r²SCAN predicts that CaNi4Ge [Cmmm] has a first-neighbor distance r(Ni–Ge) of 2.41 Å, a distance between nearest nickel atoms of 2.44 Å and a first-neighbor distance r(Ca–Ni) of 2.81 Å.
r²SCAN gives Ba3H5I [Cmcm] a first-neighbor distance r(Ba–H) of 2.60 Å, a distance between nearest hydrogen atoms of 2.82 Å and a first-neighbor distance r(Ba–I) of 3.62 Å.
r²SCAN predicts that Ca2PdSnO6 [P21/c] has a first-neighbor distance r(Pd–O) of 2.01 Å, a first-neighbor distance r(Sn–O) of 2.05 Å and a first-neighbor distance r(Ca–O) of 2.31 Å.
r²SCAN gives Rh2Ir [P-3m1] a first-neighbor distance r(Rh–Ir) of 2.69 Å.
r²SCAN predicts that Li7USe6 [R3] has a first-neighbor distance r(Li–Se) of 2.52 Å and a first-neighbor distance r(U–Se) of 2.75 Å.
r²SCAN gives MgPt5P [P4/mmm] a first-neighbor distance r(Pt–P) of 2.43 Å and a first-neighbor distance r(Mg–Pt) of 2.76 Å.
r2SCAN+rVV10 gives LiAuIn2Te4 [I-42m] a first-neighbor distance r(Li–Te) of 2.70 Å, a first-neighbor distance r(Au–Te) of 2.73 Å and a first-neighbor distance r(In–Te) of 2.81 Å.
r²SCAN gives HfRhZn [Cmcm] a distance between nearest zinc atoms of 2.58 Å, a first-neighbor distance r(Rh–Zn) of 2.63 Å and a first-neighbor distance r(Hf–Rh) of 2.72 Å.
r2SCAN+rVV10 gives C11H9F3N2O3 [P-1] a first-neighbor distance r(C–H) of 1.08 Å, a first-neighbor distance r(O–N) of 1.23 Å, a first-neighbor distance r(C–N) of 1.28 Å, a first-neighbor distance r(C–F) of 1.34 Å, a first-neighbor distance r(C–O) of 1.36 Å and a distance between nearest carbon atoms of 1.38 Å.
r²SCAN gives Dy3Ag4Sn4 [Immm] a first-neighbor distance r(Ag–Sn) of 2.72 Å, a first-neighbor distance r(Dy–Sn) of 3.19 Å and a first-neighbor distance r(Dy–Ag) of 3.24 Å.
r²SCAN predicts that Sc7Sn3N2 [Cmmm] has a first-neighbor distance r(Sc–N) of 2.19 Å and a first-neighbor distance r(Sc–Sn) of 3.07 Å.
r²SCAN gives Pd2Pt3Zn4 [P-3m1] a first-neighbor distance r(Pt–Zn) of 2.53 Å and a first-neighbor distance r(Pd–Zn) of 2.59 Å.